First-principles data

Crystal	Space group	Case	Functional	Remark	Result
tetragonal Mg2ZnN2	I4/mmm, no. 139	Mg_i defect	HSE06 hybrid DFT	further charges may be stable	(2+/+) thermodynamic transition level above the valence band edge 1.18 eV; (2+/+) thermodynamic transition level below the conduction band edge 0.15 eV; (+/0) thermodynamic transition level above the valence band edge 1.29 eV; (+/0) thermodynamic transition level below the conduction band edge 0.04 eV
W3Al8	C2/m	(401) surface, ending in W3Al8 over W3Al8	r2SCAN meta-GGA	-	half the trace of the surface stress tensor (tensile positive) 1.6 N/m
half-Heusler DyNiBi(100) surface	-	top layer a half layer of Ni, then DyBi	r2SCAN meta-GGA	4f levels left out	half the trace of the surface stress tensor (tensile positive) 0.0 N/m
orthorhombic Y3ZrN4(201) surface	Cmmm, no. 65	top layer Y3ZrN4, then Y3ZrN4	r2SCAN meta-GGA	-	vertical relaxation of surface yttrium (negative towards the centre of the slab) -0.03 Å; vertical relaxation of surface zirconium (negative towards the centre of the slab) -0.21 Å
tetragonal Ti4TaC5(100) surface	I4/m, no. 87	top layer TiC, then TiC and TaC	r2SCAN meta-GGA	-	E_surf 2.54 J/m²
half-Heusler ScAuSn	F-43m, no. 216	N_Sn defect, in the growth that favours it most	r²SCAN with HSE06 band edges	-	formation energy in the 0 charge state with the Fermi level at the valence band maximum 5.10 eV; formation energy in the -1 charge state with the Fermi level at the valence band maximum 5.13 eV
Cu2MgSnTe4	I-4	Te vacancy, in the growth that favours it most	r²SCAN+rVV10 with HSE06 band edges	further charges may be stable	defect formation enthalpy with the Fermi energy at midgap 1.71 eV
Mn(OH)Cl	Pnma	(101) surface, ending in Cl over Cl, from the bulk band edges	r²SCAN+U+rVV10	-	EA 2.88 eV
scheelite-type lithium scandium tetrafluoride(112) surface	-	top layer F, then F and F	r2SCAN meta-GGA	-	theoretical surface band gap 6.60 eV
Ge7Si25	P1	P on Ge's site, site 1a at 0.87 0.37 0.75	HSE06 hybrid DFT	-	(+/0) thermodynamic transition level above the valence band edge 1.04 eV; (+/0) thermodynamic transition level below the conduction band edge 0.03 eV
rhombohedral Ba8Pt3P(0001) surface	R-3m, no. 166	top layer 4 Ba, then Pt3P	r²SCAN+rVV10	-	vertical relaxation of surface barium (negative towards the centre of the slab) 0.00 Å
orthorhombic silver dicyanamide(001) surface	Pnma, no. 62	top layer N, then CN and AgC, from the bulk band edges	HSE06 hybrid DFT	-	ionization potential 7.09 eV